First-principles data

compound & system & functional & remark & E(2+/+) - E_VBM [eV] & pressure coefficient of the (+2/+1) transition level relative to the valence band maximum [meV/GPa] & pressure coefficient of the depth of the (+2/+1) charge transition level below the conduction band edge [meV/GPa] \\
\hline
4H-silicon carbide & nearest-neighbor As_Si–Cl_C pair, in its lowest form at each charge & DD-r2SCAN & its two charges lie on unlike sites or axes; not checked against measurements & 2.37 & 6 & -3 \\